{"compound": "the first transition state in the aqueous cleavage of the W-O bond of WO2(OH)-OWO2OH (a cluster model of WO3) by HF2⁻ with NH4⁺", "system": "3 further explicit waters, etchant at 1 mol/L, its parts already together, a path on which the metal first binds the new group; at this point: W-F forms and H transfer", "method": "B3LYP-D4/C-PCM", "W-O distance (bond to the leaving group) [Å]": 1.883, "magnitude of the imaginary frequency [cm-1]": 79, "W-F distance (forming bond) [Å]": 2.899, "angle between the forming bond and the bond to the leaving group [degrees]": 70}
{"compound": "intermediate in the aqueous cleavage of the W-O bond of WO2(OH)-OWO2OH (a cluster model of WO3) by HO2⁻ (keeping its O-O bond)", "system": "3 further explicit waters, etchant at 1 mol/L, a path on which the metal first binds the new group; at this point: with the bond whole and a new group other than water on the metal", "method": "B3LYP-D4/C-PCM", "W-O distance (bond to the leaving group) [Å]": 1.935}
{"compound": "the gas-phase protolysis W(CH3)5(OH) + H2O → W(CH3)4(OH)2 + CH4", "method": "ωB97X-D3(BJ)", "W-O distance (new bond in the first product) [Å]": 1.88, "W-O Mayer bond order (new bond in the first product)": 1.15, "Hirshfeld charge on the W in the first product [e]": 0.70, "H-C distance (new bond in the second product) [Å]": 1.10, "H-C Mayer bond order (new bond in the second product)": 1.00}
{"compound": "first transition state of W-O bond breaking in the aqueous etching of WO3 by HF (modeled with the WO2(OH)-OWO2OH cluster)", "system": "2 further explicit waters, etchant at 1 mol/L, a path on which the metal first binds the new group; at this point: W-F forms and H transfer", "method": "B3LYP-D4/C-PCM", "W-O distance (bond to the leaving group) [Å]": 1.883, "magnitude of the imaginary frequency [cm-1]": 300, "W-F distance (forming bond) [Å]": 2.391, "angle between the forming bond and the bond to the leaving group [degrees]": 78}